Calculations on the elementary step MoOCl3* → MoCl3* + O* on NH-covered Mo(110) with 10.7 preadsorbed NH per nm² (A = 1.12 nm²) with harmonic transition-state theory on r2SCAN+rVV10//rev-vdW-DF2 (remark: the same calculation in rev-vdW-DF2 missed its lab check on clean surfaces' barriers; the layer rearranges into a higher form than its reference, and a lower one may exist; may be too fast, as any rise to the separated fragments isn't counted; further bonds break past the saddle) yield a log10 of the reactive sticking coefficient at 300 °C, neglecting site blocking by the layer of 0.0.
With RPBE//rev-vdW-DF2, we obtain for Rh(EtCp)(chd) adsorbed on Rh(111) precovered with 7.6 CO per nm² (1.57 nm² cell, chd: 1,3-cyclohexadiene) (remark: the same calculation in rev-vdW-DF2 missed its lab check on clean surfaces) a ΔE_ads (negative for stable adsorption) of 1.00 eV and a ΔΔE_ads vs. clean surface (positive = weaker binding) of 0.46 eV.
With LAK ΔSCF on r2SCAN geometries, we obtain for an O atom (neighbours Zn at 1.88 Å (which has 3 O), Zn at 1.99 Å (4 O), In at 2.25 Å (6 O), In at 2.53 Å (5 O); 2.4 Å from the defect) at an O vacancy (charge +2; the missing O was bonded to 1 Ga and 3 Zn; nearest metals Zn at 2.1 Å, Zn at 2.3 Å, Ga at 2.9 Å, Zn at 2.9 Å and Zn at 3.4 Å) in amorphous oxide with a metal composition of In:Ga:Zn = 1:1:2 (remark: not checked against measurements; a learned potential made the glass; without the cell's charged background, about 0.2 eV higher per unit of positive charge) a XPS chemical shift ΔEb of the O 1s level relative to its mean in the defect-free film of 0.55 eV.
With hybrid DFT (HSE06), we obtain for an O vacancy with added 2 F near the interface of amorphous HfO2 on amorphous InGaZnO4 (2.0 Å into the amorphous InGaZnO4 from interface 2) (remark: one site in one model; the defect moves or rebonds away from this site) a total spin magnetization in charge state +2 of 0.00 μB.
Calculations on an O atom (in AlClHO; bonded to H and Al, and to Hf of the surface) of the adsorbed product of the step O-AlMeCl* + H2O → O-AlCl(OH)* + CH4 (earlier: AlMe2Cl monomer binds at O-H and loses Me as CH4) on hydroxylated (-111) surface of monoclinic HfO2 with 2.3 terminal and 2.3 bridging OH groups per nm² (adsorbed at an areal density of 0.76/nm²) with r2SCAN+rVV10 (remark: the product may have lower forms) yield a length of the O–H bond of 0.96 Å, a length of the O–Al bond of 1.78 Å, an O–Hf bond length to the surface of 2.23 Å and a z coordinate relative to the highest non-hydrogen atom of the slab without adsorbate of 0.6 Å.
With DFT (r2SCAN), we obtain for Al3Sc in Pm-3m (L1_2 structure, under hydrostatic tension) (remark: past the first instability in r2SCAN) a stiffness of the softest long-wavelength acoustic mode at 12% mean linear strain of 7.6 GPa.
With ωB97M-V//PBE0-D3(BJ), we obtain for the gas-phase reaction SiF3(NEt2) → SiHF3 + EtN=CHMe (remark: not checked against measurements) a reaction free energy at 700 K and 1 bar of 23 kJ mol⁻¹.
With r2SCAN ΔSCF on r2SCAN+rVV10 geometries, we obtain for an S atom (in F2S; bonded to 2 F, and to Ge of the surface) of reacted SF4 (split into F2S (on Ge) and 2 × F (on Ge)) on unpassivated germanium (100) in the p(2×2) tilted-dimer structure (adsorbed at an areal density of 0.78/nm²) (remark: its lab check passed, but had no case like this; other products may be lower; less sure, as electrons probably drifted into a level that the hole pulls down) a S 2p3/2 BE (vs. E_vac of the adsorbate-free surface, one-point calibration to experiment) of 170.52 eV.
Calculations on an adlayer of atomic Cu on Al/Cu-terminated η2-CuAl(001) (axes b < c < a) (A = 1.23 nm²) with optB88-vdW//rev-vdW-DF2 (remark: not checked against measurements; lies above a mixture of thinner and denser layers in rev-vdW-DF2) yield an adsorbate formation energy averaged over the layer, 2.4 nm⁻², taking Cu(s) as the zero of energy for Cu of 0.10 eV, an adsorbate formation energy averaged over the layer, 4.1 nm⁻², taking Cu(s) as the zero of energy for Cu of 0.07 eV, an adsorbate formation energy averaged over the layer, 10.6 nm⁻², taking Cu(s) as the zero of energy for Cu of 0.07 eV, an adsorbate formation energy averaged over the layer, 12.2 nm⁻², taking Cu(s) as the zero of energy for Cu of 0.08 eV, an adsorbate formation energy averaged over the layer, 14.6 nm⁻², taking Cu(s) as the zero of energy for Cu of 0.09 eV and an adsorbate formation energy averaged over the layer, 16.2 nm⁻², taking Cu(s) as the zero of energy for Cu of 0.10 eV.
With RPBE//rev-vdW-DF2, we obtain for the reaction AlH3(N(CH3)3)* → AlH3* + N(CH3)3* on Al-terminated RuAl(100) precovered with 7.4 CO per nm² (A = 1.07 nm²) (remark: only an estimate, as no saddle converged) an ETS − EIS, with the adsorbed reactant as initial state of 0.88 eV, an apparent activation energy relative to the gas-phase reactant of -0.05 eV and a ΔΔE_TS (covered − clean, each vs. gas phase) of 0.62 eV.
Calculations on HCO on PF3-precovered Ru(0001) (2.9 PF3/nm²) (A = 1.02 nm²) with RPBE//rev-vdW-DF2 (remark: the same calculation in rev-vdW-DF2 missed its lab check on clean surfaces; an adsorbed state may be short-lived) yield a ΔΔE_ads vs. clean surface (positive = weaker binding) of 0.09 eV.
Calculations on gaseous MgClI (name: chloroiodomagnesium) with binary-encounter-Bethe (BEB) theory on G0W0 levels//ωB97X-D3(BJ) (remark: not checked against measurements) yield a total electron impact ionisation cross-section at 12 eV of 0.870 Å², a total electron impact ionisation cross-section at 15 eV of 3.23 Å², a total electron impact ionisation cross-section at 20 eV of 6.33 Å², a total electron impact ionisation cross-section at 30 eV of 9.78 Å², a total electron impact ionisation cross-section at 50 eV of 11.7 Å² and a total electron impact ionisation cross-section at 70 eV of 11.5 Å².
Calculations on interstitial Mo in amorphous CaMgSi2O6 (q = 0, average of the lowest-energy sites of the cells) with r2SCAN+rVV10 on r2SCAN geometries (remark: not checked against measurements; a learned potential made the glass) yield an E_sol (ref. bulk Mo) of 3.46 eV and a solution energy relative to a free Mo atom of -2.52 eV.
Calculations on the Ge(OH)3-GeH3/H2O etch reaction (germanium cluster model, Ge-Ge bond breaking, NH3-assisted, aqueous) (3 extra explicit H2O, [etchant] = 1 M, associative pathway) with LC-ωPBE-D3(BJ)/SMD//B3LYP-D4 (remark: this method missed its lab check; the change with temperature is unreliable; ωB97M-V's barriers for Ge and SiGe are far above those from measured etch rates) yield a log10 of the pseudo-first-order Eyring rate constant per bond in s⁻¹ at 80 °C and 1 mol/L etchant of -6.0.
With hybrid DFT (HSE06), we obtain for missing N atom near the interface of a Si3N4 film on GaN(1-100) (5.2 Å from interface 2 in a-Si3N4, coordinated by 3 Si) (remark: one site in one model; its rebonding leaves an atom further out short of a bond; this method missed its lab check) a U_eff (q = +2) of -0.56 eV and a U_eff (q = +1) of 1.66 eV.
Calculations on As on O's site in alpha-Al2O3 in R-3c (net spin 0 μB at charge +3 and 1 μB at charge +2, in a metastable form at charge +2) with r2SCAN + one-dimensional multiphonon theory with HSE06 coupling (remark: it has rearranged away from the named sites; one charge is never the lowest (negative U); from an extrapolated curve; other routes probably dominate; depends on where the coupling is taken; such values missed their lab check badly, and real capture can be far faster) yield a direct multiphonon electron capture cross-section at 300 K, charge state +3 of 1.6e-18 cm².
With DFT (r2SCAN), we obtain for Y at the Σ5 (310)[001] symmetric tilt grain boundary in fcc Cu (one solute atom per 0.81 nm²) (remark: only its sign was checked against measurements) a Rice-Wang ΔW_sep per solute, no solute migration to a better surface site after cleavage (< 0 embrittling) of 0.27 eV and an areal change in separation energy caused by the solute, with no solute rearrangement to other sites on the fracture surface of 0.05 J/m2.
Calculations on the Mg_Ga–Fe_Ga complex in wurtzite GaN (charge 0, spin 2, about Cs symmetry, nucleus: Ga with 4 N at 1.91 to 1.98 Å, 3.21 Å from the atom with the most spin, mean of 2 alike) with PBEsol on HSE06 geometries (remark: the isotropic part lacks core polarization) yield an isotropic hf interaction constant a of ⁶⁹Ga of 12.0 MHz and a b(⁶⁹Ga) (axial hf term, A∥ = a + 2b) of 1.30 MHz.
Calculations on a Zn atom (bonded to 4 O; 3.14 Å from the defect) at an O vacancy holding one H (charge +1; as H on metal; the missing O was bonded to 4 Zn; nearest metals Zn at 1.8 Å, Zn at 1.9 Å, Zn at 2.6 Å, Zn at 2.7 Å and Zn at 3.1 Å) in amorphous Ga-Zn-O with Ga:Zn = 1:5 with DFT (r2SCAN) (remark: such values missed their lab check; a learned potential made the glass) yield a C_Q (e²qQ/h) of ⁶⁷Zn of 28.8 MHz and an EFG asymmetry parameter η of 0.58.
Calculations on an Y_Ca center in fluorite CaF2 (net magnetization 0 μB (q = +1), 1 μB (q = 0)) with r2SCAN + one-dimensional multiphonon theory with HSE06 coupling (remark: one charge is never the lowest (negative U); from an extrapolated curve; other routes probably dominate; such values missed their lab check badly, and real capture can be far faster) yield a direct multiphonon electron capture cross-section at 300 K, charge state +1 of 1.3e-15 cm².
Calculations on the aqueous conversion of [Bi(C2H6NO)(C2H8NO)(H2O)4]³⁺ (distorted pentagonal bipyramidal, singlet, ligand bound by 1 alcohol O, 1 alcohol OH and 1 amine N, protonated at amine N and coordinated alcohol O) to [Bi(C2H7NO)(C2H8NO)(OH)(H2O)4]³⁺ (pentagonal bipyramidal, singlet, ligand bound by 1 alcohol O and 1 alcohol OH, protonated at amine N ×2 and coordinated alcohol O) (balanced by liquid water; ligand, in any protonation state: ethanolamine) with r2SCAN-D4/SMD//B3LYP-D4 with no outer waters (remark: not checked against measurements) yield a ΔG° at 25 °C of 13.6 kJ mol⁻¹.
Calculations on a substitutional vanadium impurity at the Ti site in rutile (TiO2) (charge -1, spin 1, about D2h symmetry, nucleus: O with 2 Ti at 1.91 to 1.93 Å and 1 V at 2.00 Å, 2.0 Å from the atom with the most spin, mean of 2 alike) with PBEsol on HSE06 geometries yield an isotropic ¹⁷O hyperfine constant A_iso of 3.01 MHz, an anisotropic ¹⁷O hyperfine coupling constant b (A∥ = a + 2b) of 1.19 MHz, a ¹⁷O CQ of -1.48 MHz and a ∫(ρ↑ − ρ↓) dV over the atom's Voronoi cell of 0.003 electrons.
Calculations on a Rh_N center in Nb2N in P-31m (most stable of the symmetry-inequivalent sites) with RPBE on r2SCAN geometries (remark: not checked against measurements) yield a solution energy of Rh relative to bulk Rh and N2 of 5.73 eV.
Calculations on the aqueous conversion of [Mn(H2PO4)(H2O)5]²⁺ (octahedral, quintet, ligand bound by 1 phosphoryl O, protonated at phosphoryl O ×2) to [Mn(H3PO4)(OH)(H2O)4]²⁺ (octahedral, quintet, ligand bound by 1 phosphoryl O, protonated at phosphoryl O ×3) (balanced by liquid water; ligand, in any protonation state: phosphate) with LC-ωPBE-D3(BJ)/SMD//B3LYP-D4 with no outer waters (remark: not checked against measurements) yield a ΔG° at 25 °C of 2.0 kJ mol⁻¹.